Computed values

Langmuir–Hinshelwood step MoO$_2$Cl$_2$* + B* → MoO$_2$Cl* + BCl* on the (110) surface of Mo precovered with 23.2 B per nm², periodic surface cell of 1.12 square nanometres; harmonic transition-state theory on optB88-vdW//rev-vdW-DF2 (remark: the same calculation in rev-vdW-DF2 missed its lab check on clean surfaces' barriers; the barrier may be far too high, as the path may not begin at the reactant's lowest pose; may be too fast, as any rise to the separated fragments isn't counted); log10(k$_f$/s⁻¹) at 200 °C, per site at unit coverages 0.7; log10(k$_f$/s⁻¹) at 300 °C, per site at unit coverages 2.7; log10(k$_f$/s⁻¹) at 400 °C, per site at unit coverages 4.2
NH$_3$* + Cl* → NH$_2$* + HCl* step on the (110) surface of RuAl with mixed Al/Ru termination; harmonic transition-state theory on r2SCAN+rVV10//rev-vdW-DF2 (remark: the same calculation in rev-vdW-DF2 missed its lab check on barriers; the slab's lower magnetic state isn't used); log10(k$_f$/s⁻¹) at 200 °C, per site at unit coverages -4.5; log10(k$_f$/s⁻¹) at 300 °C, per site at unit coverages -1.5; log10(k$_f$/s⁻¹) at 400 °C, per site at unit coverages 0.6; lg(k$_{rev}$/s⁻¹) at 300 °C, site-normalised, unit coverages 10.6
Ir(CH$_2$CHCH$_2$)$_3$* dissociation to Ir(CH$_2$CHCH$_2$)$_2$(CH$_2$CHCH)* + H* on CO/Ir(111) with 5.6 CO species/nm², periodic surface cell of 1.61 square nanometres; harmonic transition-state theory on r2SCAN+rVV10//rev-vdW-DF2 (remark: the same calculation in rev-vdW-DF2 missed its lab check on clean surfaces' barriers; the barrier may be too high, as the path starts above the reactants' lowest state; may be too fast, as any rise to the separated fragments isn't counted); log10 of the rate constant of the forward reaction in s⁻¹ at 200 °C 7.0; log10 of the rate constant of the forward reaction in s⁻¹ at 300 °C 8.0; log10 of the rate constant of the forward reaction in s⁻¹ at 400 °C 8.8
the reaction CH3C* → CH3* + C* on Al-terminated Ni2Al3(10-11); harmonic transition-state theory on rev-vdW-DF2 (remark: this method missed its lab check on barriers); log10 of the rate constant of the forward reaction in s⁻¹ at 200 °C -4.6; log10 of the rate constant of the forward reaction in s⁻¹ at 300 °C -1.5; log10 of the rate constant of the forward reaction in s⁻¹ at 400 °C 0.7; lg(k$_{rev}$/s⁻¹) at 300 °C, site-normalised, unit coverages -2.5
AlH(CH$_3$)* → Al(CH$_3$)* + H* on Al/Cu-terminated η2-CuAl(001) (axes b < c < a); harmonic transition-state theory on r2SCAN+rVV10//rev-vdW-DF2 (remark: the same calculation in rev-vdW-DF2 missed its lab check on barriers); log10 of the rate constant of the forward reaction in s⁻¹ at 200 °C 4.0; log10 of the rate constant of the forward reaction in s⁻¹ at 300 °C 5.7; log10 of the rate constant of the forward reaction in s⁻¹ at 400 °C 6.9; lg(k$_{rev}$/s⁻¹) at 300 °C, site-normalised, unit coverages 9.8
the reaction cyclo[C(CH2CH3)(SiI3)CHCHCHCH]* → (EtCp)* + SiI3* on Co/Si-terminated CoSi2(110); harmonic transition-state theory on RPBE//rev-vdW-DF2 (remark: the reactant is unbound in this method, so this means little); log10 of the rate constant of the forward reaction in s⁻¹ at 200 °C -2.2; log10 of the rate constant of the forward reaction in s⁻¹ at 300 °C 0.2; log10 of the rate constant of the forward reaction in s⁻¹ at 400 °C 1.9
the reaction Rh(cod)(Cp)* → Rh(cyclo[CCHCHCHCH])(cod)* + H* on Rh(211) precovered with 1.1 (Cp) per nm², 1.78 nm² cell, cod: 1,5-cyclooctadiene; harmonic transition-state theory on optB88-vdW//rev-vdW-DF2 (remark: the same calculation in rev-vdW-DF2 missed its lab check on clean surfaces' barriers; an adsorbate's ring lies on the surface, and has nearly left its metal; may be too fast, as any rise to the separated fragments isn't counted); log10 of the rate constant of the forward reaction in s⁻¹ at 200 °C 7.9; log10 of the rate constant of the forward reaction in s⁻¹ at 300 °C 8.9; log10 of the rate constant of the forward reaction in s⁻¹ at 400 °C 9.6
NiCl* dissociation to Ni* and Cl* on the Al-terminated NiAl(100) surface; harmonic transition-state theory on RPBE//rev-vdW-DF2; log10 of the rate constant of the forward reaction in s⁻¹ at 200 °C 9.0; log10 of the rate constant of the forward reaction in s⁻¹ at 300 °C 9.6; log10 of the rate constant of the forward reaction in s⁻¹ at 400 °C 10.1; lg(k$_{rev}$/s⁻¹) at 300 °C, site-normalised, unit coverages 9.2
the reaction Ni(CH2CHCH2)2* → Ni(CH2CHCH2)* + CH2CHCH2* on Ni/Si-terminated NiSi(111) precovered with 7.8 Ni per nm², 1.16 nm² cell; harmonic transition-state theory on optB88-vdW//rev-vdW-DF2 (remark: the same calculation in rev-vdW-DF2 missed its lab check on clean surfaces' barriers; an adsorbed state may be short-lived; the barrier may be far too high, as the path may not begin at the reactant's lowest pose; may be too fast, as any rise to the separated fragments isn't counted); log10 of the rate constant of the forward reaction in s⁻¹ at 200 °C 8.5; log10 of the rate constant of the forward reaction in s⁻¹ at 300 °C 9.3; log10 of the rate constant of the forward reaction in s⁻¹ at 400 °C 9.8
dissociation of adsorbed SiH$_3$CH$_3$ into adsorbed CH$_3$ and SiH$_3$ on the (110) surface of tetragonal MoSi$_2$, Mo/Si-terminated; harmonic transition-state theory on rev-vdW-DF2 (remark: this method missed its lab check on barriers); log10 of the rate constant of the forward reaction in s⁻¹ at 200 °C -0.1; log10 of the rate constant of the forward reaction in s⁻¹ at 300 °C 2.0; log10 of the rate constant of the forward reaction in s⁻¹ at 400 °C 3.5; lg(k$_{rev}$/s⁻¹) at 300 °C, site-normalised, unit coverages 7.5; log10 of the reactive sticking coefficient at 300 °C -2.0
reaction Pt(CH3)3(Cp)* → Pt(cyclo[CCHCHCHCH])(CH3)3* + H* on Si-terminated PtSi(011) (axes b < a < c) precovered with 5.7 Cl per nm², periodic surface cell of 1.58 square nanometres; harmonic transition-state theory on optB88-vdW//rev-vdW-DF2 (remark: the same calculation in rev-vdW-DF2 missed its lab check on clean surfaces' barriers; the surface itself rearranges; the layer rearranges into a higher form than its reference, and a lower one may exist; may be too fast, as any rise to the separated fragments isn't counted); log10 of the rate constant of the forward reaction in s⁻¹ at 200 °C -0.7; log10 of the rate constant of the forward reaction in s⁻¹ at 300 °C 1.5; log10 of the rate constant of the forward reaction in s⁻¹ at 400 °C 3.0; log₁₀ of the reaction probability per gas-surface collision at 300 °C, without blocking by the layer -11.4
the reaction WOCl4* + Si* → WOCl3* + SiCl* on Si-terminated tetragonal WSi2(112) precovered with 14.5 Si per nm², 1.24 nm² cell; harmonic transition-state theory on optB88-vdW//rev-vdW-DF2 (remark: the same calculation in rev-vdW-DF2 missed its lab check on clean surfaces' barriers; the surface itself rearranges; the layer rearranges into a lower form than its reference; the search may have missed a lower arrangement of the layer; only an estimate, as no saddle converged); log10(k$_f$/s⁻¹) at 200 °C, per site at unit coverages 7.6; log10(k$_f$/s⁻¹) at 300 °C, per site at unit coverages 8.7; log10(k$_f$/s⁻¹) at 400 °C, per site at unit coverages 9.4; lg(k$_{rev}$/s⁻¹) at 300 °C, site-normalised, unit coverages -1.5
surface reaction CH$_3$N(CH$_2$)NH_ads → CH$_3$N(CH)NH_ads + H_ads on single-crystal Pt(111); harmonic transition-state theory on optB88-vdW//rev-vdW-DF2 (remark: the same calculation in rev-vdW-DF2 missed its lab check on barriers); log10 of the rate constant of the forward reaction in s⁻¹ at 200 °C 9.3; log10 of the rate constant of the forward reaction in s⁻¹ at 300 °C 10.3; log10 of the rate constant of the forward reaction in s⁻¹ at 400 °C 11.0; lg(k$_{rev}$/s⁻¹) at 300 °C, site-normalised, unit coverages 8.1
surface reaction Si$_2$Cl$_6$(a) → 2 SiCl$_3$(a) on Si-terminated NiSi$_2$ (111) precovered with 15.6 Ni per square nanometre, periodic surface cell of 1.15 square nanometres; harmonic transition-state theory on r2SCAN+rVV10//rev-vdW-DF2 (remark: the same calculation in rev-vdW-DF2 missed its lab check on clean surfaces' barriers; only an estimate, as no saddle converged; further bonds break past the saddle); log10 of the rate constant of the forward reaction in s⁻¹ at 200 °C 9.8; log10 of the rate constant of the forward reaction in s⁻¹ at 300 °C 10.2; log10 of the rate constant of the forward reaction in s⁻¹ at 400 °C 10.5; lg(k$_{rev}$/s⁻¹) at 300 °C, site-normalised, unit coverages -11.8; log10 of the reactive sticking coefficient at 300 °C 0.0
reaction Ru(hfac)2(CO)2* + O* → Ru(hfac)(CO)2* + CF3C(O)2CHC(CF3)O* on Ru(0001) precovered with 5.0 O per nm², 1.59 nm² cell, hfac: hexafluoroacetylacetonate; harmonic transition-state theory on optB88-vdW//rev-vdW-DF2 (remark: the same calculation in rev-vdW-DF2 missed its lab check on clean surfaces' barriers; only an estimate, as no saddle converged; may be too fast, as any rise to the separated fragments isn't counted); log10(k$_f$/s⁻¹) at 200 °C, per site at unit coverages -10.6; log10(k$_f$/s⁻¹) at 300 °C, per site at unit coverages -6.4; log10(k$_f$/s⁻¹) at 400 °C, per site at unit coverages -3.4
reaction Hf(CpH)(NH2)CpCl* → Hf(CpH)(NH2)(Cp)* + Cl* on Hf/N-terminated HfN(100); harmonic transition-state theory on rev-vdW-DF2 (remark: this method missed its lab check on barriers); log10 of the rate constant of the forward reaction in s⁻¹ at 200 °C 9.8; log10 of the rate constant of the forward reaction in s⁻¹ at 300 °C 10.4; log10 of the rate constant of the forward reaction in s⁻¹ at 400 °C 10.8; lg(k$_{rev}$/s⁻¹) at 300 °C, site-normalised, unit coverages 9.7
Si$_2$H$_6$* → SiH$_3$SiH$_2$* + H* on Si-terminated C54-TiSi$_2$(111) with preadsorbed C$_6$H$_6$ at 1.7 nm⁻², periodic surface cell of 1.82 square nanometres; harmonic transition-state theory on r2SCAN+rVV10//rev-vdW-DF2 (remark: the same calculation in rev-vdW-DF2 missed its lab check on clean surfaces' barriers; an adsorbed state may be short-lived; it may split as it lands); log10 of the rate constant of the forward reaction in s⁻¹ at 200 °C 11.4; log10 of the rate constant of the forward reaction in s⁻¹ at 300 °C 11.6; log10 of the rate constant of the forward reaction in s⁻¹ at 400 °C 11.8
Si$_3$H$_8$* → SiH$_3$SiHSiH$_3$* + H* on Ru/Si-terminated CsCl-type RuSi(110) with 12.3 O/nm² preadsorbed, periodic surface cell of 0.97 square nanometres; harmonic transition-state theory on r2SCAN+rVV10//rev-vdW-DF2 (remark: the same calculation in rev-vdW-DF2 missed its lab check on clean surfaces' barriers; the surface itself rearranges; the layer rearranges into a lower form than its reference; an adsorbed state may be short-lived; it may split as it lands; the layer has a lower arrangement that the search missed; the barrier may be too high, as the path starts above the reactants' lowest state; counts from the reactant's rearranged layer; the top may be too high, as its layer is in a higher form than the reactant's; the search may have missed a lower arrangement of the layer; may include a further rebuilding of the surface; a lower path, on which other bonds change too, may exist); log10 of the rate constant of the forward reaction in s⁻¹ at 200 °C 4.5; log10 of the rate constant of the forward reaction in s⁻¹ at 300 °C 5.8; log10 of the rate constant of the forward reaction in s⁻¹ at 400 °C 6.7
the reaction SiCl3CH3* → CH3* + SiCl3* on Co(0001); harmonic transition-state theory on r2SCAN+rVV10//rev-vdW-DF2 (remark: the same calculation in rev-vdW-DF2 missed its lab check on barriers; the path may rise further; only an estimate, as no saddle converged; further bonds break past the saddle); log10 of the rate constant of the forward reaction in s⁻¹ at 200 °C 1.3; log10 of the rate constant of the forward reaction in s⁻¹ at 300 °C 3.0; log10 of the rate constant of the forward reaction in s⁻¹ at 400 °C 4.2; lg(k$_{rev}$/s⁻¹) at 300 °C, site-normalised, unit coverages -4.1; log10 of the reactive sticking coefficient at 300 °C -8.1
reaction Co(iPr-amd)2* → Co(iPr-amd)* + iPr-amd* on Co/Si-terminated CoSi(100) precovered with 20.5 Co per nm², 1.56 nm² cell, iPr-amd: N,N'-diisopropylacetamidinate; harmonic transition-state theory on RPBE//rev-vdW-DF2 (remark: may include the slab's own magnetism; only an estimate, as no saddle converged; may be too fast, as any rise to the separated fragments isn't counted; may be bound too weakly, as this method favours another spin); log10 of the rate constant of the forward reaction in s⁻¹ at 200 °C -1.9; log10 of the rate constant of the forward reaction in s⁻¹ at 300 °C 0.6; log10 of the rate constant of the forward reaction in s⁻¹ at 400 °C 2.4; log10 of the reactive sticking coefficient at 300 °C -17.4
Al(CH$_3$CH(CH$_2$)CH$_3$)2(ads) + ZrI$_4$(ads) → Al(CH$_3$CH(CH$_2$)CH$_3$)2I(ads) + ZrI$_3$(ads) on Al-terminated D0₂₃-ZrAl$_3$(110); harmonic transition-state theory on rev-vdW-DF2 (remark: this method missed its lab check on barriers; close to its periodic image, so may depend on the cell's size); log10(k$_f$/s⁻¹) at 200 °C, per site at unit coverages 6.5; log10(k$_f$/s⁻¹) at 300 °C, per site at unit coverages 7.6; log10(k$_f$/s⁻¹) at 400 °C, per site at unit coverages 8.3; lg(k$_{rev}$/s⁻¹) at 300 °C, site-normalised, unit coverages 11.4
Si$_2$Cl$_6$ decomposition (Si$_2$Cl$_6$* → 2 SiCl$_3$*) on Si-terminated Mo$_3$Si(110) predosed with 3.0 CO per nm², periodic surface cell of 1.35 square nanometres; harmonic transition-state theory on RPBE//rev-vdW-DF2 (remark: DFT didn't follow the whole path; may be too fast, as any rise to the separated fragments isn't counted; the reactant is unbound in this method, so this means little); log10 of the rate constant of the forward reaction in s⁻¹ at 200 °C -3.3; log10 of the rate constant of the forward reaction in s⁻¹ at 300 °C -0.6; log10 of the rate constant of the forward reaction in s⁻¹ at 400 °C 1.4
decomposition of chemisorbed or physisorbed SiH$_3$OCH(CH$_3$)$_2$ to surface-bound SiH$_2$OCH(CH$_3$)$_2$ and H on Si/Ti-terminated Ti$_5$Si$_3$(0001); harmonic transition-state theory on rev-vdW-DF2 (remark: this method missed its lab check on barriers; the program warned about an electronic state; the saddle has no imaginary mode on a rigid slab; the barrier may be too low, as DFT didn't follow the whole path; it probably has a faster way to split; the saddle is mainly another motion than the bond's breaking); log10 of the rate constant of the forward reaction in s⁻¹ at 200 °C 9.7; log10 of the rate constant of the forward reaction in s⁻¹ at 300 °C 10.3; log10 of the rate constant of the forward reaction in s⁻¹ at 400 °C 10.7; lg(k$_{rev}$/s⁻¹) at 300 °C, site-normalised, unit coverages 1.0
dissociation of HfBr$_3$* into HfBr$_2$* and Br* on the Si-terminated HfSi(210) surface (lattice parameters b < c < a); harmonic transition-state theory on optB88-vdW//rev-vdW-DF2 (remark: the same calculation in rev-vdW-DF2 missed its lab check on barriers; the saddle has no imaginary mode on a rigid slab); log10 of the rate constant of the forward reaction in s⁻¹ at 200 °C 5.8; log10 of the rate constant of the forward reaction in s⁻¹ at 300 °C 6.9; log10 of the rate constant of the forward reaction in s⁻¹ at 400 °C 7.8; lg(k$_{rev}$/s⁻¹) at 300 °C, site-normalised, unit coverages 11.2